First-principles data

near-interface hydrogen interstitial in SiO2/4H-SiC(11-20), depth of 4.3 Å in amorphous SiO2 from interface 1, 1 O neighbor(s) in charge state +1, 1 Si neighbor(s) in charge state -1; TASK (remark: one site in one model; not converged with the cell's size; the same calculation in HSE06 missed its lab check); transition level above valence band of 4H-SiC (+1/-1) 2.04 eV